DFT results

trigonal ordered ZrS1.5Te0.5 (#156), (0001) biaxial strain, ε = -0.5%; HISS; density of states within about 0.2 eV of the Fermi level 0.112 states/eV per atom
orthorhombic VRh2 (#63); DFT-LDA; density of states within about 0.2 eV of the Fermi level 1.138 states/eV per atom
AgInSTe (Cc); DFT (PBEsol); volume 28.0 Å³ per atom
monoclinic In3AlN3Sb (#8); MS-B86bl; density of states within about 0.2 eV of the Fermi level 0.049 states/eV per atom
Fe6ZnGe (P4/mmm), +1.6% biaxial strain in the (001) plane; r2SCAN meta-GGA; net moment 1.85 μB per atom
cubic ZrFe5 (#216), at a pressure of 5 GPa; DFT (PBEsol) (remark: without LO-TO splitting); top optical phonon 430 cm⁻¹
rhombohedral PbHg3S2Te2 (#160); PET-MAD-S 1.6 (machine-learned potential); volume 32.8 Å³ per atom
orthorhombic nickel monosilicide (#59), +2.25% shear deformation between [001] and [010]; r2SCAN meta-GGA; mean distance to the nearest neighbour 2.330 Å; shortest distance from Ni to its first shell of neighbours 2.330 Å; longest distance from Ni to its first shell of neighbours 2.674 Å